{"formula": "hexagonal PdSrSb", "sg": "P-6m2", "xc": "r2SCAN+rVV10", "volume-normalized absorption cross section of a small nanosphere in water (400–700 nm) [μm²/μm³]": 22, "volume-normalized absorption cross section of a small nanosphere in water (700–1350 nm) [μm²/μm³]": 12}
{"formula": "tetragonal Mo2ThSi2C", "sg": "P4/mmm", "xc": "r2SCAN", "volume-normalized absorption cross section of a small nanosphere in water (400–700 nm) [μm²/μm³]": 13, "volume-normalized absorption cross section of a small nanosphere in water (700–1350 nm) [μm²/μm³]": 4.5}
{"formula": "CsCl-type TlY", "xc": "r2SCAN", "volume-normalized absorption cross section of a small nanosphere in water (400–700 nm) [μm²/μm³]": 16, "volume-normalized absorption cross section of a small nanosphere in water (700–1350 nm) [μm²/μm³]": 4.3}
{"formula": "tetragonal ThAsSe", "sg": "P4/nmm", "xc": "r2SCAN", "volume-normalized absorption cross section of a small nanosphere in water (400–700 nm) [μm²/μm³]": 12, "volume-normalized absorption cross section of a small nanosphere in water (700–1350 nm) [μm²/μm³]": 12}
{"formula": "Ca2Pd4SnSi3", "sg": "P-4m2", "xc": "r2SCAN", "volume-normalized absorption cross section of a small nanosphere in water (400–700 nm) [μm²/μm³]": 36, "volume-normalized absorption cross section of a small nanosphere in water (700–1350 nm) [μm²/μm³]": 4.2}
{"formula": "BaCaAu2In2", "sg": "P-3m1", "xc": "r2SCAN", "volume-normalized absorption cross section of a small nanosphere in water (400–700 nm) [μm²/μm³]": 29, "volume-normalized absorption cross section of a small nanosphere in water (700–1350 nm) [μm²/μm³]": 5.8}
{"formula": "orthorhombic Sc3As2", "sg": "Pnma", "xc": "r2SCAN", "volume-normalized absorption cross section of a small nanosphere in water (400–700 nm) [μm²/μm³]": 12, "volume-normalized absorption cross section of a small nanosphere in water (700–1350 nm) [μm²/μm³]": 10}
{"formula": "cubic ordered Ta0.4375Nb0.5625", "sg": "Pm-3m", "xc": "r2SCAN", "volume-normalized absorption cross section of a small nanosphere in water (400–700 nm) [μm²/μm³]": 15, "volume-normalized absorption cross section of a small nanosphere in water (700–1350 nm) [μm²/μm³]": 4.3}